{"formula": "clausthalite (lead monoselenide)", "xc": "HSE", "computed smallest direct gap [eV]": 0.532, "experiment": "smallest direct gap 0.29 eV (rocksalt, 300 K, direct)"}
{"formula": "CdBrI", "sg": "P-4m2, no. 115", "xc": "HSE", "computed smallest direct gap [eV]": 2.925}